Relaxed structures from a DFT study of interstitial O near the interface of monoclinic HfO2(001) on amorphous SiO2

They can include metastable forms and reference structures, such as a clean host or a free molecule. Learned potentials proposed many of the starting structures, and made any amorphous part.

A periodic cell (Hf50O179Si39, charge -1, net moment 1 μB), relaxed in r2SCAN:
268
Lattice="11.4649 0 0 0.1224 11.5557 0 0 0 26.6217" pbc="T T T"
O 10.497 1.817 0.131
O 0.509 4.068 0.078
O 2.894 8.624 0.131
O 7.937 8.803 0.105
O 3.458 11.314 0.089
O 1.165 6.723 0.213
O 6.222 4.149 0.301
O 2.807 2.292 0.526
O 9.633 5.315 0.49
O 0.604 9.313 0.549
O 7.47 0.221 0.676
Hf 5.691 11.393 0.727
O 5.455 6.989 0.821
Hf 3.54 6.766 1.029
Hf 10.01 9.008 0.998
Hf 0.801 2.229 1.237
Hf 7.811 4.476 1.268
Hf 9.149 0.767 1.44
Hf 4.788 3.184 1.386
Hf 0.157 5.58 1.595
Hf 2.447 10.104 1.575
Hf 6.853 7.965 1.695
O 1.223 0.311 1.778
O 8.349 2.668 1.82
O 3.658 4.861 1.752
O 5.9 9.711 1.902
O 10.656 7.345 2.001
O 5.53 1.445 2.369
O 10.178 10.68 2.429
O 0.966 3.774 2.548
O 7.796 6.159 2.478
O 3.347 8.37 2.597
O 8.651 8.672 2.733
O 10.857 1.751 2.751
O 6.342 4.018 2.828
O 1.76 6.286 2.776
O 3.93 10.983 2.762
O 10.384 5.124 3.242
O 8.214 0.567 3.344
O 3.629 2.861 3.257
O 1.312 9.754 3.298
O 5.966 7.597 3.536
Hf 0.267 0.015 3.676
Hf 7.208 2.308 3.715
Hf 2.688 4.62 3.697
Hf 9.547 6.982 3.733
Hf 4.905 9.361 3.767
Hf 4.046 1.058 4.051
Hf 1.839 7.938 4.147
Hf 8.731 10.293 4.136
Hf 10.925 3.355 4.171
Hf 6.388 5.687 4.191
O 2.004 0.817 4.386
O 4.386 5.424 4.449
O 8.916 3.087 4.48
O 6.718 10.059 4.464
O 11.291 7.576 4.552
O 5.952 1.316 5.064
O 1.386 3.649 5.087
O 8.297 5.934 5.124
O 10.625 10.559 5.071
O 3.726 8.259 5.17
O 11.209 1.476 5.332
O 6.668 3.792 5.385
O 2.136 6.102 5.381
O 9.018 8.396 5.377
O 4.44 10.739 5.354
O 3.68 2.023 5.935
O 1.444 8.966 5.932
O 10.575 4.358 5.99
O 8.364 11.218 6.009
O 6.035 6.576 6.073
Hf 1.665 1.751 6.281
Hf 6.353 10.959 6.329
Hf 8.549 4.055 6.365
Hf 4.004 6.38 6.372
Hf 10.922 8.654 6.356
Hf 9.982 0.427 6.748
Hf 5.412 2.752 6.741
Hf 0.858 5.104 6.775
Hf 7.775 7.355 6.81
Hf 3.186 9.666 6.758
O 8.933 2.171 7.029
O 2.176 11.439 6.993
O 4.431 4.526 7.082
O 6.766 9.117 7.095
O 11.405 6.904 7.217
O 6.325 1.034 7.709
O 1.737 3.371 7.671
O 10.978 10.278 7.683
O 8.665 5.66 7.761
O 4.092 7.968 7.768
O 0.178 1.318 7.913
O 7.092 3.642 7.995
O 2.539 5.936 7.998
O 9.422 8.216 8.045
O 4.87 10.537 7.959
O 2.113 9.342 8.52
O 4.441 2.475 8.58
O 11.342 4.827 8.608
O 9.033 0.161 8.66
O 6.783 7.083 8.698
Hf 8.019 1.915 8.942
Hf 1.188 11.15 8.873
Hf 3.449 4.25 8.952
Hf 5.758 8.837 8.987
Hf 10.337 6.565 9.098
Hf 4.883 0.616 9.317
Hf 0.25 2.965 9.29
Hf 7.228 5.236 9.432
Hf 2.592 7.561 9.446
Hf 9.468 9.808 9.43
O 2.846 0.393 9.522
O 9.687 2.849 9.511
O 7.445 9.647 9.729
O 5.202 4.976 9.793
O 0.612 7.138 9.975
O 2.139 3.239 10.232
O 11.41 10.159 10.259
O 6.768 0.866 10.376
O 9.059 5.519 10.391
O 4.533 7.78 10.38
O 0.584 1.087 10.482
O 7.407 3.361 10.595
O 2.954 5.628 10.601
O 5.192 10.286 10.602
O 9.775 8.01 10.748
O 2.225 8.782 11.049
O 4.492 1.616 11.099
O 11.348 3.93 11.166
O 9.061 10.759 11.247
Hf 2.502 1.336 11.363
O 6.817 6.16 11.464
Hf 9.316 3.609 11.559
Hf 4.829 5.979 11.585
Hf 10.709 0.088 11.737
Hf 7.126 10.516 11.723
Hf 0.294 8.291 11.812
O 9.618 1.707 11.878
Hf 6.32 2.224 11.944
Hf 1.585 4.619 11.963
Hf 3.844 9.534 11.952
O 2.773 11.149 12.128
Hf 8.499 7.052 12.326
O 5.167 3.978 12.447
O 7.439 8.748 12.37
O 1.58 6.702 12.499
O 2.636 2.959 12.745
O 10.623 9.791 12.741
O 9.39 4.994 13.034
O 4.051 7.668 12.968
O 7.395 0.63 13.133
O 7.798 3.039 13.19
O 10.586 7.068 13.177
O 5.213 10.721 13.223
O 0.294 0.568 13.345
O 3.417 5.309 13.325
Si 4.019 3.418 13.513
O 1.338 9.13 13.461
O 4.929 1.88 13.604
O 0.503 4.701 13.628
Si 2.785 6.823 13.587
Si 10.645 5.562 13.903
Si 8.229 1.749 14.091
Si 4.683 0.357 14.256
O 7.975 6.908 14.277
O 3.115 0.386 14.646
O 9.797 1.733 14.561
Si 11.008 0.663 14.761
O 2.293 7.371 15.034
Si 1.39 8.771 15.023
O 3.739 3.502 15.078
O 10.323 10.898 15.232
O 10.445 5.417 15.51
O 7.542 1.848 15.556
O 5.49 0.305 15.654
O 11.411 8.538 15.709
O 0.757 0.86 15.836
Si 7.971 7.467 15.766
O 8.791 8.871 15.844
Si 2.157 0.014 15.888
O 2.086 9.962 15.882
Si 10.212 9.557 16.109
O 6.48 7.748 16.332
Si 6.327 1.41 16.495
Si 4.172 3.638 16.605
O 4.4 5.218 16.824
O 5.484 2.74 16.881
O 8.589 6.462 16.907
Si 10.007 5.712 17.03
O 2.909 0.433 17.254
O 2.966 3.095 17.538
O 4.258 7.789 17.597
O 11.111 6.682 17.73
Si 5.811 8.279 17.691
O 10.32 9.978 17.665
O 6.081 9.854 17.816
O 6.825 0.748 17.881
Si 3.813 6.257 17.914
O 2.223 6.132 17.986
O 9.913 4.439 18.074
Si 2.723 1.673 18.27
O 1.221 1.626 18.82
Si 0.849 6.404 18.767
Si 6.783 10.956 18.764
O 6.376 7.649 19.092
Si 9.882 10.441 19.138
O 4.519 5.8 19.305
O 8.264 10.522 19.282
O 3.835 1.526 19.42
O 10.449 0.307 19.476
Si 10.51 4.286 19.6
O 0.446 5.104 19.649
O 1.064 7.692 19.695
Si 0.087 1.389 19.934
Si 5.827 6.44 20.009
O 5.754 11.181 20.001
O 10.749 2.773 20.084
O 7.04 5.402 20.213
O 10.502 9.363 20.186
O 1.61 10.103 20.5
Si 4.611 0.736 20.588
Si 0.528 8.884 20.608
O 9.525 4.915 20.718
O 0.866 0.938 21.303
O 5.583 1.785 21.334
Si 8.082 5.018 21.393
O 3.439 0.077 21.523
O 5.308 6.862 21.497
Si 1.986 11.235 21.616
O 7.574 3.579 22.005
O 5.062 4.233 22.013
O 0.49 8.402 22.154
Si 6.074 2.993 22.267
O 8.126 6.2 22.529
Si 4.933 5.742 22.604
O 1.622 10.588 23.075
O 3.465 5.875 23.202
Si 0.695 9.292 23.482
O 5.982 2.391 23.781
O 5.949 5.867 23.859
Si 7.361 6.621 23.916
O 10.72 9.752 24.021
O 7.104 8.184 24.226
O 10.136 0.67 24.35
O 11.177 2.98 24.444
O 1.745 4.543 24.424
O 8.249 10.433 24.536
O 3.512 1.428 24.594
Si 3.219 5.139 24.634
O 1.346 8.393 24.644
O 10.78 5.531 24.753
Si 9.781 10.754 24.845
Si 4.814 2.398 24.882
O 4.205 3.884 24.95
Si 0.329 4.332 25.087
Si 11.082 1.597 25.23
O 8.205 6.032 25.167
Si 7.255 9.399 25.309
O 1.129 1.081 25.683
Si 9.706 6.231 25.739
O 5.928 10.18 25.75
O 3.434 6.17 25.796
Si 2.764 1.089 25.993
O 10.152 7.736 26.008
Si 1.391 8.211 26.239
O 5.257 1.811 26.348
O 9.967 10.761 26.458

A periodic cell (Hf50O179Si39, net moment 2 μB), relaxed in r2SCAN:
268
Lattice="11.4649 0 0 0.1224 11.5557 0 0 0 26.6217" pbc="T T T"
O 10.468 1.86 0.14
O 0.512 4.103 0.082
O 2.854 8.667 0.125
O 7.91 8.854 0.145
O 3.425 11.341 0.126
O 1.146 6.755 0.227
O 6.129 4.185 0.331
O 2.755 2.314 0.546
O 0.56 9.328 0.549
O 9.612 5.321 0.551
O 7.43 0.269 0.658
Hf 5.655 11.423 0.714
O 5.425 7.03 0.803
Hf 3.512 6.8 0.982
Hf 9.967 9.035 1.012
Hf 0.756 2.249 1.257
Hf 7.734 4.51 1.274
Hf 9.101 0.804 1.441
Hf 4.701 3.214 1.415
Hf 0.102 5.605 1.61
Hf 2.377 10.117 1.591
Hf 6.793 8.013 1.715
O 1.16 0.33 1.813
O 8.282 2.704 1.843
O 3.572 4.912 1.771
O 5.82 9.752 1.922
O 10.6 7.374 2.036
O 5.444 1.463 2.393
O 10.105 10.706 2.442
O 7.719 6.185 2.494
O 0.882 3.794 2.57
O 3.259 8.372 2.604
O 10.786 1.763 2.777
O 1.645 6.299 2.847
O 8.585 8.691 2.765
O 3.823 10.983 2.823
O 6.267 4.04 2.851
O 8.117 0.575 3.326
O 3.521 2.875 3.267
O 10.296 5.134 3.26
O 1.22 9.756 3.324
O 5.871 7.609 3.541
Hf 0.176 0.018 3.7
Hf 7.112 2.31 3.717
Hf 2.587 4.64 3.722
Hf 9.463 6.99 3.751
Hf 4.805 9.369 3.79
Hf 3.94 1.073 4.063
Hf 8.637 10.319 4.147
Hf 10.828 3.37 4.183
Hf 6.295 5.707 4.202
Hf 1.738 7.949 4.173
O 1.902 0.808 4.437
O 8.824 3.046 4.541
O 4.291 5.431 4.481
O 6.621 10.061 4.495
O 11.192 7.584 4.607
O 5.838 1.329 5.073
O 1.276 3.65 5.119
O 8.193 5.947 5.149
O 10.52 10.563 5.104
O 3.613 8.268 5.195
O 11.112 1.481 5.387
O 6.571 3.797 5.408
O 2.028 6.09 5.434
O 8.913 8.408 5.419
O 4.336 10.736 5.402
O 3.562 2.035 5.939
O 10.461 4.398 5.985
O 1.336 8.963 6
O 8.248 11.308 5.987
O 5.927 6.596 6.094
Hf 1.56 1.74 6.321
Hf 6.246 10.974 6.347
Hf 8.447 4.059 6.38
Hf 3.898 6.37 6.391
Hf 10.81 8.642 6.397
Hf 5.294 2.75 6.737
Hf 9.864 0.436 6.778
Hf 0.739 5.066 6.803
Hf 7.661 7.371 6.835
Hf 3.078 9.672 6.796
O 4.307 4.523 7.113
O 6.664 9.141 7.138
O 2.074 11.441 7.08
O 8.933 2.251 7.19
O 11.286 6.869 7.272
O 6.182 1.048 7.717
O 1.609 3.357 7.713
O 10.848 10.29 7.725
O 8.54 5.662 7.799
O 3.964 7.96 7.794
O 0.054 1.297 8.007
O 6.977 3.632 8.015
O 4.735 10.536 7.997
O 2.411 5.912 8.05
O 9.321 8.216 8.084
O 4.26 2.445 8.547
O 8.801 0.114 8.61
O 11.103 4.704 8.634
O 2.01 9.331 8.632
O 6.661 7.082 8.732
Hf 7.838 1.895 8.981
Hf 3.309 4.201 8.968
Hf 5.633 8.846 9.009
Hf 1.059 11.145 8.953
Hf 10.2 6.521 9.098
Hf 4.658 0.618 9.349
Hf 0.079 2.895 9.388
Hf 7.091 5.213 9.444
Hf 2.482 7.519 9.443
Hf 9.361 9.859 9.434
O 2.647 0.381 9.662
O 5.075 4.949 9.789
O 7.354 9.615 9.763
O 9.569 2.467 9.918
O 0.498 7.029 9.981
O 1.937 3.228 10.278
O 11.276 10.104 10.306
O 6.524 0.875 10.363
O 8.954 5.408 10.44
O 4.394 7.767 10.392
O 0.41 1.008 10.639
O 7.268 3.34 10.589
O 2.837 5.616 10.637
O 5.068 10.252 10.616
O 9.647 7.97 10.762
O 4.221 1.744 11.056
O 2.081 8.649 11.199
O 11.173 3.883 11.286
O 9.002 10.904 11.263
O 6.721 6.144 11.491
Hf 2.284 1.315 11.591
Hf 9.119 3.625 11.641
Hf 4.74 5.99 11.586
Hf 11.522 8.299 11.742
Hf 7.017 10.495 11.665
Hf 1.433 4.691 11.885
Hf 5.984 2.213 11.952
Hf 10.79 11.521 11.986
Hf 3.813 9.46 12.098
O 2.809 11.101 12.206
Hf 8.382 7.064 12.371
O 7.45 8.761 12.395
O 4.979 4.024 12.514
O 1.491 6.87 12.552
O 9.592 1.651 12.835
O 2.46 3.105 12.794
O 7.198 0.615 12.938
O 11.207 9.856 12.858
O 4.191 7.512 12.971
O 7.572 3.057 13.106
O 9.338 4.96 13.131
O 10.456 7.135 13.161
O 5.353 10.449 13.193
O 0.675 0.919 13.296
O 3.196 5.41 13.377
O 4.859 1.562 13.529
Si 3.712 3.838 13.537
O 0.505 5.014 13.617
Si 8.202 1.674 13.695
Si 2.742 7.088 13.694
O 2.407 8.872 13.837
Si 10.539 5.673 13.961
Si 4.941 0.121 14.246
O 8.12 6.978 14.371
Si 0.202 0.865 14.847
O 3.633 11.353 14.901
O 3.84 3.439 15.045
O 10.565 11.331 15.015
O 11.18 2.402 15.145
O 8.094 1.606 15.309
O 2.256 7.059 15.286
Si 1.8 8.656 15.359
O 5.962 0.175 15.502
O 0.217 8.907 15.506
O 9.053 9.191 15.485
O 10.44 5.488 15.559
Si 8.275 7.771 15.752
Si 10.447 9.92 15.844
O 1.274 0.409 15.963
Si 2.785 11.187 16.237
Si 6.782 1.334 16.265
O 5.945 2.722 16.446
O 6.81 7.984 16.378
Si 4.558 3.557 16.475
O 2.525 9.597 16.457
O 4.732 5.142 16.721
O 9.055 7.014 16.986
Si 10.273 5.963 17.095
O 10.47 10.276 17.417
O 3.38 0.283 17.521
O 3.488 2.955 17.511
O 0.154 6.724 17.595
O 4.582 7.691 17.584
O 7.138 0.784 17.743
Si 6.072 8.334 17.757
Si 4.19 6.14 17.882
O 6.225 9.923 17.914
O 2.616 5.995 18.122
O 10.026 4.781 18.216
Si 3.095 1.648 18.358
O 1.534 1.69 18.73
Si 7.036 11.057 18.73
Si 1.22 6.429 18.779
Si 10.143 10.562 18.968
O 6.647 7.684 19.144
O 4.985 5.648 19.203
O 8.531 10.611 19.205
O 10.744 0.387 19.401
O 4.067 1.659 19.629
Si 10.711 4.425 19.678
O 0.644 5.243 19.717
O 1.424 7.75 19.67
Si 0.379 1.483 19.843
O 11.024 2.866 19.936
O 10.804 9.386 19.874
Si 6.128 6.43 20.024
O 6.054 11.343 19.986
O 7.374 5.465 20.325
Si 0.769 8.951 20.506
O 1.844 10.174 20.473
Si 4.868 0.771 20.705
O 9.788 4.871 20.936
O 1.151 1.033 21.223
O 5.429 6.828 21.446
O 5.844 1.744 21.53
O 3.682 0.042 21.581
Si 8.321 5.04 21.564
Si 2.197 11.288 21.611
O 5.196 4.212 21.991
O 0.554 8.529 22.062
O 7.734 3.633 22.181
Si 6.233 3.032 22.395
Si 5.01 5.723 22.555
O 8.291 6.229 22.693
O 1.711 10.653 23.048
O 3.526 5.854 23.122
Si 0.741 9.373 23.43
O 5.989 5.86 23.838
O 6.036 2.505 23.925
Si 7.381 6.629 23.995
O 10.765 9.843 23.975
O 7.094 8.189 24.278
O 10.098 0.724 24.367
O 11.223 3.004 24.447
O 1.691 4.708 24.389
O 8.262 10.426 24.533
O 3.506 1.454 24.62
Si 3.204 5.206 24.582
O 1.321 8.441 24.62
O 10.692 5.522 24.785
Si 9.79 10.783 24.836
Si 4.786 2.456 24.928
O 4.121 3.917 24.962
Si 0.316 4.38 25.094
Si 11.068 1.633 25.24
O 8.124 6.04 25.315
Si 7.251 9.429 25.326
O 1.101 1.082 25.704
O 3.434 6.256 25.731
O 5.919 10.217 25.746
Si 9.66 6.234 25.799
Si 2.736 1.11 26.009
O 10.111 7.746 26.032
Si 1.355 8.242 26.219
O 5.196 1.852 26.399
O 9.954 10.782 26.456

A periodic cell (Hf50O179Si39, charge -1, net moment 1 μB), relaxed in r2SCAN:
268
Lattice="11.4649 0 0 0.1224 11.5557 0 0 0 26.6217" pbc="T T T"
O 10.492 1.852 0.12
O 0.531 4.096 0.066
O 2.877 8.66 0.121
O 7.932 8.847 0.122
O 3.454 11.34 0.101
O 1.162 6.748 0.218
O 6.166 4.182 0.316
O 2.782 2.314 0.53
O 9.636 5.316 0.524
O 0.583 9.328 0.542
O 7.453 0.265 0.636
Hf 5.678 11.421 0.711
O 5.44 7.026 0.791
Hf 3.528 6.793 0.998
Hf 9.99 9.03 1.001
Hf 0.78 2.245 1.241
Hf 7.769 4.502 1.264
Hf 9.124 0.797 1.425
Hf 4.739 3.208 1.404
Hf 0.129 5.596 1.6
Hf 2.412 10.118 1.578
Hf 6.818 8.001 1.697
O 1.193 0.329 1.789
O 8.316 2.696 1.821
O 3.613 4.899 1.759
O 5.856 9.745 1.901
O 10.626 7.365 2.01
O 5.478 1.455 2.369
O 10.135 10.7 2.42
O 7.748 6.18 2.471
O 0.917 3.786 2.556
O 3.295 8.373 2.588
O 8.614 8.684 2.738
O 10.816 1.758 2.752
O 6.302 4.029 2.839
O 1.693 6.292 2.811
O 3.866 10.984 2.792
O 10.327 5.128 3.236
O 8.147 0.571 3.302
O 3.563 2.871 3.257
O 1.256 9.757 3.296
O 5.902 7.602 3.52
Hf 0.213 0.02 3.681
Hf 7.151 2.308 3.714
Hf 2.623 4.632 3.714
Hf 9.495 6.987 3.735
Hf 4.843 9.368 3.775
Hf 3.981 1.068 4.056
Hf 8.67 10.314 4.128
Hf 10.864 3.365 4.174
Hf 6.328 5.701 4.193
Hf 1.776 7.945 4.153
O 1.943 0.808 4.411
O 8.86 3.049 4.516
O 4.327 5.417 4.466
O 6.659 10.054 4.469
O 11.228 7.578 4.571
O 5.877 1.331 5.051
O 1.319 3.646 5.109
O 8.228 5.946 5.12
O 10.559 10.562 5.071
O 3.652 8.265 5.17
O 11.152 1.479 5.35
O 6.612 3.795 5.407
O 2.065 6.09 5.405
O 8.954 8.408 5.389
O 4.379 10.741 5.368
O 3.607 2.029 5.939
O 1.368 8.969 5.944
O 10.501 4.399 5.957
O 8.287 11.306 5.952
O 5.96 6.595 6.066
Hf 1.598 1.732 6.308
Hf 6.283 10.972 6.332
Hf 8.488 4.061 6.375
Hf 3.929 6.363 6.385
Hf 10.852 8.645 6.37
Hf 5.333 2.752 6.75
Hf 9.909 0.426 6.751
Hf 0.783 5.061 6.799
Hf 7.693 7.372 6.812
Hf 3.109 9.666 6.773
O 2.114 11.438 7.038
O 8.978 2.244 7.148
O 4.361 4.526 7.112
O 6.71 9.145 7.11
O 11.33 6.87 7.233
O 6.228 1.044 7.687
O 1.661 3.345 7.71
O 10.893 10.286 7.683
O 8.572 5.669 7.761
O 4.009 7.957 7.763
O 0.103 1.29 7.957
O 7.034 3.624 8.025
O 2.449 5.903 8.02
O 4.777 10.536 7.965
O 9.358 8.216 8.055
O 2.034 9.325 8.54
O 8.838 0.095 8.56
O 4.335 2.458 8.585
O 11.14 4.692 8.597
O 6.681 7.078 8.682
Hf 1.097 11.128 8.925
Hf 7.916 1.887 8.959
Hf 3.345 4.218 8.985
Hf 5.648 8.84 8.995
Hf 10.259 6.54 9.063
Hf 4.729 0.606 9.343
Hf 0.184 2.881 9.366
Hf 7.1 5.245 9.433
Hf 9.367 9.842 9.424
Hf 2.532 7.538 9.45
O 2.708 0.398 9.603
O 5.12 4.927 9.788
O 7.374 9.568 9.755
O 9.648 2.453 9.875
O 0.546 7.016 9.936
O 6.638 0.888 10.297
O 2.028 3.189 10.289
O 11.276 10.09 10.255
O 8.993 5.459 10.369
O 4.445 7.758 10.366
O 0.434 0.968 10.57
O 7.359 3.381 10.631
O 2.878 5.595 10.632
O 5.088 10.262 10.584
O 9.719 7.945 10.765
O 4.368 1.601 11.149
O 2.105 8.685 11.071
O 11.266 3.896 11.216
O 8.964 10.958 11.211
Hf 2.305 1.27 11.528
Hf 9.267 3.757 11.486
O 6.769 6.173 11.458
Hf 4.756 5.932 11.625
Hf 6.959 10.47 11.667
Hf 0.213 8.125 11.763
Hf 6.156 2.202 11.913
Hf 10.81 11.312 11.937
Hf 1.565 4.61 12.063
Hf 3.752 9.42 12.069
O 2.725 11.074 12.164
Hf 8.419 7.082 12.375
O 7.508 8.79 12.423
O 5.177 4.022 12.51
O 1.525 6.686 12.622
O 2.615 2.955 12.805
O 11.214 9.696 12.835
O 8.449 2.467 12.916
O 4.209 7.48 12.937
O 6.629 0.543 12.962
O 9.22 4.956 13.11
O 0.478 0.929 13.159
O 10.51 6.992 13.16
O 5.225 10.362 13.209
O 3.319 5.283 13.319
O 9.224 0.223 13.621
O 4.94 1.982 13.648
Si 3.996 3.447 13.571
O 0.364 4.639 13.632
Si 2.8 6.936 13.652
O 2.325 8.838 13.662
Si 10.53 5.516 13.936
Si 5.18 0.275 14.04
Si 8.958 1.743 14.285
O 8.082 6.986 14.368
O 3.616 0.186 14.632
Si 0.087 0.927 14.731
O 10.437 2.122 14.88
O 3.707 3.567 15.137
Si 1.901 8.711 15.225
O 10.817 11.147 15.195
O 2.491 7.148 15.279
O 5.974 0.263 15.48
O 7.964 1.896 15.528
O 10.374 5.39 15.544
O 0.317 8.71 15.573
O 9.152 9.076 15.574
O 1.365 0.897 15.704
Si 8.249 7.719 15.771
Si 2.829 11.522 15.901
Si 10.573 9.72 15.955
O 2.505 9.932 16.103
Si 6.645 1.426 16.356
O 6.796 8.043 16.387
O 5.754 2.759 16.598
Si 4.411 3.656 16.562
O 4.707 5.226 16.793
O 8.929 6.859 16.997
Si 10.187 5.856 17.072
O 3.379 0.495 17.274
O 10.567 10.072 17.533
O 3.332 3.138 17.647
O 11.497 6.664 17.589
O 4.521 7.783 17.583
Si 6.024 8.394 17.743
O 7.02 0.841 17.822
Si 4.115 6.24 17.9
O 6.145 9.981 17.905
O 2.537 6.082 18.09
O 9.984 4.66 18.188
Si 3.029 1.695 18.297
O 1.478 1.599 18.712
Si 6.979 11.073 18.746
Si 1.122 6.417 18.752
Si 10.105 10.505 19.014
O 6.598 7.749 19.139
O 8.487 10.593 19.148
O 4.86 5.784 19.268
O 10.682 0.356 19.393
O 4.02 1.559 19.548
Si 10.676 4.369 19.654
O 0.605 5.195 19.682
O 1.279 7.737 19.653
Si 0.335 1.432 19.837
O 11 2.823 19.959
Si 6.078 6.506 20.033
O 10.698 9.397 20.043
O 6.047 11.304 20.056
O 7.316 5.508 20.285
Si 0.7 8.922 20.55
O 1.794 10.129 20.483
Si 4.816 0.749 20.679
O 9.738 4.859 20.884
O 1.102 0.991 21.221
O 5.743 1.793 21.476
Si 8.273 5.049 21.506
O 5.45 6.895 21.491
O 3.639 0.027 21.57
Si 2.16 11.257 21.604
O 5.168 4.263 21.982
O 7.688 3.635 22.105
O 0.567 8.466 22.101
Si 6.184 3.055 22.349
Si 5.011 5.769 22.571
O 8.273 6.223 22.652
O 3.529 5.902 23.141
O 1.697 10.63 23.05
Si 0.744 9.344 23.445
O 6.033 2.507 23.877
O 5.997 5.868 23.851
Si 7.396 6.634 23.974
O 10.764 9.814 23.976
O 10.132 0.709 24.346
O 7.118 8.196 24.253
O 11.235 2.998 24.43
O 1.715 4.686 24.374
O 8.273 10.437 24.521
O 3.521 1.462 24.6
Si 3.217 5.211 24.585
O 1.343 8.426 24.628
O 10.723 5.523 24.764
Si 9.803 10.778 24.826
Si 4.803 2.46 24.907
O 4.148 3.925 24.94
Si 0.336 4.372 25.079
Si 11.092 1.624 25.223
O 8.158 6.044 25.279
Si 7.267 9.431 25.312
O 1.127 1.08 25.683
O 3.438 6.245 25.746
O 5.934 10.213 25.732
Si 9.689 6.236 25.778
Si 2.762 1.111 25.994
O 10.138 7.746 26.013
Si 1.378 8.235 26.225
O 5.223 1.854 26.372
O 9.973 10.779 26.443
